First-principles data

rutile SnO2 (P42/mnm), Sb on Sn's site, charge +1 by DFT (PBEsol) -> smallest eigenvalue of the on-site force-constant matrix of Sb 26.8 eV/Å², intermediate principal value of the onsite force-constant tensor Φii of the antimony atom 30.8 eV/Å², largest eigenvalue of the on-site force-constant matrix of Sb 40.3 eV/Å²